Computed values

Compound  System  Functional  Remark  Result
a-InGaZnO4 at a low density of 5.24 g/cm³  In atom (neighbours O at 2.00, 2.18, 2.21 and 2.22 Å; nearest metal In at 3.03 Å; 2.19 Å from the defect) with the most spin in its sphere at an O vacancy (charge +1; the missing O was bonded to 2 In and 2 Zn; nearest metals In at 2.2 Å, Zn at 2.4 Å, In at 2.5 Å, Zn at 2.6 Å and Ga at 3.7 Å)  r2SCAN meta-GGA  a learned potential made the glass; this form is never the stable one in HSE06  s-channel spin population in the atom's projector augmented-wave sphere 0.077 electrons; p-electron spin moment of the atom within its PAW sphere 0.051 electrons; d component of the site-projected spin magnetisation (PAW sphere) 0.005 electrons
a-InGaO (In:Ga = 1:1)  In atom (neighbours O at 2.12, 2.15, 2.18, 2.20, 2.26 and 2.34 Å; nearest metal Ga at 3.05 Å; 4.8 Å from the defect) at an O vacancy (charge +1; the missing O was bonded to 1 In and 2 Ga; nearest metals Ga at 1.7 Å, Ga at 1.8 Å, In at 2.5 Å, In at 3.5 Å and In at 3.8 Å)  HSE06 on r2SCAN geometries  a learned potential made the glass; this form is never the stable one in HSE06  s-channel spin population in the atom's projector augmented-wave sphere 0.002 electrons; p-electron spin moment of the atom within its PAW sphere 0.001 electrons; d component of the site-projected spin magnetisation (PAW sphere) 0.001 electrons
a-InZnO (In:Zn = 1:5)  O atom (neighbours Zn at 1.97 Å (which has 4 O), In at 2.13 Å (4 O), Zn at 2.23 Å (5 O), In at 2.23 Å (4 O); 2.23 Å from the defect) at an O vacancy (charge +1; the missing O was bonded to 3 In; nearest metals In at 2.0 Å, In at 2.0 Å, In at 2.2 Å, Zn at 3.2 Å and Zn at 3.2 Å)  HSE06 on r2SCAN geometries  a learned potential made the glass; it may ionize in a larger cell; this form is never the stable one in HSE06  s-channel spin population in the atom's projector augmented-wave sphere 0.008 electrons; p-electron spin moment of the atom within its PAW sphere 0.058 electrons
a-GaZnO (Ga:Zn = 5:1)  Zn atom (neighbours O at 1.96, 1.96, 2.02 and 2.11 Å; nearest metal Ga at 2.88 Å; 4.61 Å from the defect) at an O vacancy (charge +1; the missing O was bonded to 2 Ga and 1 Zn; nearest metals Ga at 1.5 Å, Zn at 2.3 Å, Ga at 2.4 Å, Ga at 3.0 Å and Zn at 3.5 Å)  r2SCAN meta-GGA  a learned potential made the glass; this form is never the stable one in HSE06  s-channel spin population in the atom's projector augmented-wave sphere 0.002 electrons; p-electron spin moment of the atom within its PAW sphere 0.001 electrons; d component of the site-projected spin magnetisation (PAW sphere) 0.003 electrons
a-GaZnO (Ga:Zn = 1:5)  O atom (neighbours Zn at 1.87 Å (which has 4 O), Zn at 1.93 Å (4 O), Zn at 1.97 Å (4 O); 3.6 Å from the defect) at interstitial H (charge 0; as H on metal; nearest metals Zn at 1.7 Å, Zn at 1.7 Å, Ga at 2.9 Å, Zn at 3.0 Å and Zn at 3.1 Å)  r2SCAN meta-GGA  a learned potential made the glass; the structure isn't a minimum in HSE06; this form is never the stable one in HSE06  s-channel spin population in the atom's projector augmented-wave sphere 0.002 electrons; p-electron spin moment of the atom within its PAW sphere 0.077 electrons
a-GaZnO (Ga:Zn = 2:1)  Zn atom (neighbours O at 1.82 and 1.97 Å; nearest metal Ga at 2.58 Å; 1.52 Å from the defect) with the most spin in its sphere at an O vacancy (charge +1; the missing O was bonded to 1 Ga and 2 Zn; nearest metals Zn at 1.5 Å, Ga at 2.0 Å, Zn at 2.8 Å, Ga at 3.0 Å and Zn at 3.1 Å)  LAK on r2SCAN geometries  a learned potential made the glass; this form is never the stable one in HSE06  s-channel spin population in the atom's projector augmented-wave sphere 0.089 electrons; p-electron spin moment of the atom within its PAW sphere 0.075 electrons; d component of the site-projected spin magnetisation (PAW sphere) 0.014 electrons
a-GaZnO (Ga:Zn = 1:1)  O atom (neighbours Ga at 1.87 Å (which has 4 O), Ga at 1.89 Å (3 O), Zn at 1.94 Å (4 O); 3.09 Å from the defect) at an O vacancy (charge +1; the missing O was bonded to 2 Ga and 1 Zn; nearest metals Ga at 1.8 Å, Zn at 2.5 Å, Ga at 2.7 Å, Zn at 3.6 Å and Ga at 3.7 Å)  r2SCAN meta-GGA  a learned potential made the glass; this form is never the stable one in HSE06  s-channel spin population in the atom's projector augmented-wave sphere 0.008 electrons; p-electron spin moment of the atom within its PAW sphere 0.044 electrons
amorphous indium gallium zinc oxide with an atomic ratio of In:Ga:Zn = 1:4:1  Zn atom (neighbours O at 1.89, 1.92 and 2.11 Å; nearest metal Ga at 3.00 Å; 2.21 Å from the defect) at an O vacancy holding one H (charge 0; as H on metal; the missing O was bonded to 2 Ga and 1 Zn; nearest metals Ga at 1.7 Å, Ga at 2.0 Å, Zn at 2.2 Å, Ga at 3.3 Å and Ga at 3.3 Å)  LAK on r2SCAN geometries  a learned potential made the glass; it may ionize in a larger cell; this form is never the stable one in HSE06  s-channel spin population in the atom's projector augmented-wave sphere 0.015 electrons; p-electron spin moment of the atom within its PAW sphere 0.016 electrons; d component of the site-projected spin magnetisation (PAW sphere) 0.014 electrons
amorphous indium gallium zinc oxide with an atomic ratio of In:Ga:Zn = 1:2:1  In atom (neighbours O at 2.08, 2.14, 2.19, 2.21 and 2.35 Å; nearest metal Ga at 2.98 Å; 2.35 Å from the defect) at an O vacancy (charge +1; the missing O was bonded to 1 In, 2 Ga and 1 Zn; nearest metals Ga at 1.9 Å, Zn at 2.0 Å, In at 2.3 Å, Ga at 2.5 Å and Ga at 3.1 Å)  HSE06 on r2SCAN geometries  a learned potential made the glass; this form is never the stable one in HSE06  s-channel spin population in the atom's projector augmented-wave sphere 0.017 electrons; p-electron spin moment of the atom within its PAW sphere 0.012 electrons; d component of the site-projected spin magnetisation (PAW sphere) 0.004 electrons
amorphous In-Ga-Zn oxide (In:Ga:Zn = 1:3:2)  O atom (neighbours Ga at 1.97 Å (which has 5 O), Ga at 2.01 Å (4 O), Zn at 2.03 Å (5 O), In at 2.14 Å (6 O); 2.66 Å from the defect) at an O vacancy (charge +1; the missing O was bonded to 1 In and 2 Ga; nearest metals Ga at 1.8 Å, Ga at 1.8 Å, In at 2.5 Å, Ga at 3.0 Å and Zn at 3.2 Å)  HSE06 on r2SCAN geometries  a learned potential made the glass; this form is never the stable one in HSE06  s-channel spin population in the atom's projector augmented-wave sphere 0.004 electrons; p-electron spin moment of the atom within its PAW sphere 0.047 electrons
amorphous In-Ga-Zn oxide (In:Ga:Zn = 4:1:1)  Ga atom (neighbours O at 1.80, 1.84 and 1.85 Å; nearest metal Zn at 2.76 Å; 1.69 Å from the defect) with the most spin in its sphere at an O vacancy (charge +1; the missing O was bonded to 1 In, 1 Ga and 2 Zn; nearest metals Ga at 1.7 Å, Zn at 2.3 Å, In at 2.4 Å, Zn at 2.5 Å and Zn at 3.3 Å)  r2SCAN meta-GGA  a learned potential made the glass; it may ionize in a larger cell; this form is never the stable one in HSE06  s-channel spin population in the atom's projector augmented-wave sphere 0.068 electrons; p-electron spin moment of the atom within its PAW sphere 0.081 electrons; d component of the site-projected spin magnetisation (PAW sphere) 0.011 electrons
a-InGaO (In:Ga = 1:5)  O atom (neighbours Ga at 1.88 Å (which has 3 O), Ga at 1.89 Å (4 O), In at 2.19 Å (5 O); 2.31 Å from the defect) at an O vacancy holding one H (charge 0; as H on metal; the missing O was bonded to 1 In and 3 Ga; nearest metals Ga at 1.9 Å, Ga at 2.1 Å, In at 2.3 Å, Ga at 2.3 Å and In at 3.5 Å)  HSE06 on r2SCAN geometries  a learned potential made the glass; it may ionize in a larger cell; this form is never the stable one in HSE06  s-channel spin population in the atom's projector augmented-wave sphere 0.008 electrons; p-electron spin moment of the atom within its PAW sphere 0.039 electrons
a-InZnO (In:Zn = 1:2)  O atom (neighbours Zn at 2.00 Å (which has 4 O), Zn at 2.03 Å (5 O), Zn at 2.04 Å (4 O), In at 2.19 Å (5 O); 2.38 Å from the defect) with the most spin in its sphere at interstitial H (charge 0; as H on metal; nearest metals Zn at 1.7 Å, Zn at 1.8 Å, Zn at 2.5 Å, Zn at 3.1 Å and In at 3.3 Å)  LAK on r2SCAN geometries  a learned potential made the glass; the structure isn't a minimum in HSE06; this form is never the stable one in HSE06  s-channel spin population in the atom's projector augmented-wave sphere 0.004 electrons; p-electron spin moment of the atom within its PAW sphere 0.160 electrons
amorphous indium gallium zinc oxide with an atomic ratio of In:Ga:Zn = 1:1:2  O atom (neighbours Ga at 1.88 Å (which has 4 O), Zn at 2.06 Å (4 O), In at 2.11 Å (5 O); 2.51 Å from the defect) at an O vacancy holding two H (charge +1; as two H on metals; the missing O was bonded to 1 Ga and 2 Zn; nearest metals Ga at 1.9 Å, Zn at 2.0 Å, Zn at 2.2 Å, Zn at 3.2 Å and Ga at 3.3 Å)  HSE06 on r2SCAN geometries  a learned potential made the glass; the structure isn't a minimum in HSE06; this form is never the stable one in HSE06  s-channel spin population in the atom's projector augmented-wave sphere 0.002 electrons; p-electron spin moment of the atom within its PAW sphere 0.069 electrons
amorphous indium gallium zinc oxide with an atomic ratio of In:Ga:Zn = 3:2:1  In atom (neighbours O at 2.15, 2.19, 2.21 and 2.24 Å; nearest metal Ga at 3.12 Å; 2.0 Å from the defect) with the most spin in its sphere at an O vacancy holding one H (charge 0; as H on metal; the missing O was bonded to 1 In, 1 Ga and 1 Zn; nearest metals Ga at 1.9 Å, In at 2.0 Å, Zn at 2.3 Å, In at 2.8 Å and Ga at 3.0 Å)  LAK on r2SCAN geometries  a learned potential made the glass; it may ionize in a larger cell; this form is never the stable one in HSE06  s-channel spin population in the atom's projector augmented-wave sphere 0.159 electrons; p-electron spin moment of the atom within its PAW sphere 0.082 electrons; d component of the site-projected spin magnetisation (PAW sphere) 0.000 electrons
amorphous indium gallium zinc oxide with an atomic ratio of In:Ga:Zn = 2:1:1  In atom (neighbours O at 2.10, 2.13, 2.15, 2.24 and 2.32 Å; nearest metal Ga at 3.04 Å; 2.23 Å from the defect) with the most spin in its sphere at an O vacancy (charge +1; the missing O was bonded to 2 In and 2 Zn; nearest metals Zn at 2.2 Å, In at 2.2 Å, In at 2.3 Å, Zn at 2.5 Å and Zn at 3.5 Å)  r2SCAN meta-GGA  a learned potential made the glass; it may ionize in a larger cell; this form is never the stable one in HSE06  s-channel spin population in the atom's projector augmented-wave sphere 0.042 electrons; p-electron spin moment of the atom within its PAW sphere 0.022 electrons; d component of the site-projected spin magnetisation (PAW sphere) 0.005 electrons
amorphous indium gallium zinc oxide with an atomic ratio of In:Ga:Zn = 5:1:6  Zn atom (neighbours O at 1.88, 1.90 and 1.92 Å; nearest metal Zn at 3.00 Å; 2.13 Å from the defect) at an O vacancy (charge +1; the missing O was bonded to 1 In, 1 Ga and 1 Zn; nearest metals Ga at 1.8 Å, Zn at 2.1 Å, In at 2.4 Å, Zn at 3.3 Å and Zn at 3.8 Å)  LAK on r2SCAN geometries  a learned potential made the glass; it may ionize in a larger cell; this form is never the stable one in HSE06  s-channel spin population in the atom's projector augmented-wave sphere 0.002 electrons; p-electron spin moment of the atom within its PAW sphere 0.009 electrons; d component of the site-projected spin magnetisation (PAW sphere) 0.011 electrons
amorphous indium gallium zinc oxide with an atomic ratio of In:Ga:Zn = 1:3:6  O atom (neighbours Ga at 1.84 Å (which has 3 O), Ga at 1.93 Å (5 O), In at 2.14 Å (5 O); 5.65 Å from the defect) at an O vacancy holding one H (charge 0; as H on metal; the missing O was bonded to 1 Ga and 3 Zn; nearest metals Ga at 1.8 Å, Zn at 2.0 Å, Zn at 2.0 Å, Zn at 2.6 Å and In at 3.3 Å)  HSE06 on r2SCAN geometries  a learned potential made the glass; this form is never the stable one in HSE06  s-channel spin population in the atom's projector augmented-wave sphere 0.006 electrons; p-electron spin moment of the atom within its PAW sphere 0.078 electrons
amorphous indium gallium zinc oxide with an atomic ratio of In:Ga:Zn = 1:1:4  H atom (neighbours Zn at 1.80 Å (which has 3 O), Zn at 1.83 Å (3 O), Zn at 1.99 Å (3 O); nearest O at 2.68 and 2.71 Å; H at 2.27 Å) at an O vacancy holding two H (charge +1; as two H on metals; the missing O was bonded to 1 In and 3 Zn; nearest metals Zn at 1.8 Å, Zn at 1.9 Å, Zn at 2.1 Å, In at 2.6 Å and Ga at 3.2 Å)  LAK on r2SCAN geometries  a learned potential made the glass; this form is never the stable one in HSE06  s-channel spin population in the atom's projector augmented-wave sphere 0.068 electrons
amorphous In-Zn oxide (In:Zn = 1:1)  In atom (neighbours O at 2.10, 2.16, 2.17, 2.20 and 2.21 Å; nearest metal Zn at 3.05 Å; 2.19 Å from the defect) at an O vacancy (charge +1; the missing O was bonded to 3 In; nearest metals In at 2.2 Å, In at 2.2 Å, In at 2.4 Å, Zn at 3.2 Å and Zn at 3.4 Å)  LAK on r2SCAN geometries  a learned potential made the glass; it may ionize in a larger cell; this form is never the stable one in HSE06  s-channel spin population in the atom's projector augmented-wave sphere 0.033 electrons; p-electron spin moment of the atom within its PAW sphere 0.027 electrons; d component of the site-projected spin magnetisation (PAW sphere) 0.006 electrons
amorphous indium gallium zinc oxide with an atomic ratio of In:Ga:Zn = 3:1:1  O atom (neighbours Zn at 1.91 Å (which has 4 O), Zn at 1.99 Å (4 O), Zn at 2.08 Å (4 O), In at 2.27 Å (6 O); 2.49 Å from the defect) at an O vacancy holding two H (charge +1; as two H on metals; the missing O was bonded to 1 In and 3 Zn; nearest metals Zn at 2.0 Å, Zn at 2.1 Å, In at 2.2 Å, Zn at 2.8 Å and Zn at 3.3 Å)  LAK on r2SCAN geometries  a learned potential made the glass; the structure isn't a minimum in HSE06; this form is never the stable one in HSE06  s-channel spin population in the atom's projector augmented-wave sphere 0.003 electrons; p-electron spin moment of the atom within its PAW sphere 0.123 electrons
amorphous indium gallium zinc oxide with an atomic ratio of In:Ga:Zn = 2:1:2  In atom (neighbours O at 2.07, 2.11, 2.21, 2.27, 2.35 and 2.58 Å; nearest metal Zn at 3.04 Å; 5.05 Å from the defect) at an O vacancy holding one H (charge 0; as H on metal; the missing O was bonded to 1 In, 1 Ga and 1 Zn; nearest metals Ga at 1.8 Å, Zn at 1.9 Å, In at 2.7 Å, Zn at 3.0 Å and Zn at 3.3 Å)  r2SCAN meta-GGA  a learned potential made the glass; it may ionize in a larger cell; this form is never the stable one in HSE06  s-channel spin population in the atom's projector augmented-wave sphere 0.003 electrons; p-electron spin moment of the atom within its PAW sphere 0.002 electrons; d component of the site-projected spin magnetisation (PAW sphere) 0.001 electrons
amorphous indium gallium zinc oxide with an atomic ratio of In:Ga:Zn = 5:1:3  O atom (neighbours Ga at 1.83 Å (which has 3 O), In at 2.13 Å (5 O), In at 2.31 Å (5 O); 2.75 Å from the defect) at an O vacancy (charge +1; the missing O was bonded to 1 Ga and 2 Zn; nearest metals Ga at 1.8 Å, Zn at 2.0 Å, Zn at 2.2 Å, In at 2.9 Å and Ga at 3.4 Å)  r2SCAN meta-GGA  a learned potential made the glass; this form is never the stable one in HSE06  s-channel spin population in the atom's projector augmented-wave sphere 0.003 electrons; p-electron spin moment of the atom within its PAW sphere 0.054 electrons
amorphous indium gallium zinc oxide with an atomic ratio of In:Ga:Zn = 3:1:2  O atom (neighbours Zn at 2.01 Å (which has 4 O), Zn at 2.04 Å (4 O), In at 2.12 Å (5 O), In at 2.26 Å (6 O); H at 2.17 Å; 2.17 Å from the defect) at interstitial H (charge 0; as H on metal; nearest metals Zn at 1.8 Å, In at 2.3 Å, In at 2.8 Å, Zn at 3.0 Å and Ga at 3.1 Å)  LAK on r2SCAN geometries  a learned potential made the glass; the structure isn't a minimum in HSE06; this form is never the stable one in HSE06  s-channel spin population in the atom's projector augmented-wave sphere 0.008 electrons; p-electron spin moment of the atom within its PAW sphere 0.160 electrons
amorphous Ga2O3  O atom (neighbours Ga at 1.86 Å (which has 5 O), Ga at 1.89 Å (3 O), Ga at 1.93 Å (5 O); 3.71 Å from the defect) at an O vacancy holding two H (charge +1; as one H on metal and a hydroxyl; the missing O was bonded to 3 Ga; nearest metals Ga at 2.0 Å, Ga at 2.2 Å, Ga at 2.6 Å, Ga at 2.7 Å and Ga at 2.9 Å)  r2SCAN meta-GGA  a learned potential made the glass; this form is never the stable one in HSE06  s-channel spin population in the atom's projector augmented-wave sphere 0.008 electrons; p-electron spin moment of the atom within its PAW sphere 0.049 electrons
amorphous In-Zn oxide (In:Zn = 1:3)  H atom (neighbours Zn at 1.74 Å (which has 5 O), Zn at 1.84 Å (4 O); nearest O at 2.30 and 2.35 Å) with the most spin in its sphere at interstitial H (charge 0; as H on metal; nearest metals Zn at 1.7 Å, Zn at 1.8 Å, Zn at 2.8 Å, Zn at 2.9 Å and In at 2.9 Å)  LAK on r2SCAN geometries  a learned potential made the glass; the structure isn't a minimum in HSE06; this form is never the stable one in HSE06  s-channel spin population in the atom's projector augmented-wave sphere 0.196 electrons
amorphous In-Ga oxide (In:Ga = 1:2)  O atom (neighbours Ga at 1.86 Å (which has 3 O), Ga at 1.88 Å (4 O), In at 2.25 Å (6 O); 2.88 Å from the defect) at an O vacancy (charge +1; the missing O was bonded to 1 In and 2 Ga; nearest metals Ga at 1.8 Å, Ga at 1.9 Å, In at 2.0 Å, Ga at 3.0 Å and Ga at 3.3 Å)  LAK on r2SCAN geometries  a learned potential made the glass; this form is never the stable one in HSE06  s-channel spin population in the atom's projector augmented-wave sphere 0.007 electrons; p-electron spin moment of the atom within its PAW sphere 0.051 electrons